Computed values

TASK on r2SCAN+rVV10 geometries run on short-circuited Mo(110)/Pca2_1-ZrO2(001)/Mo(110) heterostructure, ferroelectric thickness 10 cation layers, mismatch strain applied to the bcc Mo metal, abrupt junctions, one domain, P referred to centrosymmetric cubic fluorite (remark: not checked against measurements) finished: out-of-plane electric field in the film (negative if it opposes the polarization) = -0.1 MV/cm
r2SCAN+rVV10 run on Pt(111)/w-Al0.67Sc0.33N(0001)/Pt(111) capacitor in short circuit, 8 cation planes thick, ordered alloy with zigzag chains of the rarer cation, fcc Pt strained to fit the film, abrupt single-domain model, with 1 N removed and 1 O added for each outermost cation at its top interface, polarized toward the top interface (remark: not checked against measurements; a band edge is near the Fermi level in r2SCAN+rVV10, so carriers may spill into the film) finished: out-of-plane electric field in the film (negative if it opposes the polarization) = -9.6 MV/cm
LDA on r2SCAN+rVV10 geometries run on Mo(110)/w-ZnO(0001)/Mo(110) capacitor in short circuit, 8-cation-layer film, bcc Mo coherently strained to the film, monodomain (remark: not checked against measurements; an interface reacted; carriers spilled into the film in r2SCAN+rVV10, so barriers and fields reflect a pinned band edge, not the interface) finished: out-of-plane electric field in the film (negative if it opposes the polarization) = 0.2 MV/cm
PBEsol on r2SCAN+rVV10 geometries run on ferroelectric orthorhombic (Pca2_1) Hf0.5Zr0.5O2(001) sandwiched between short-circuited Mo(001) electrodes, sharp-interface monodomain model, 8 cation planes, ordered alloy supercell, Mo (bcc, Im-3m) strained to the film's in-plane cell, cubic fluorite reference for P (remark: not checked against measurements; the electrode is strained by up to 5.6%) finished: out-of-plane electric field in the film (negative if it opposes the polarization) = 2.3 MV/cm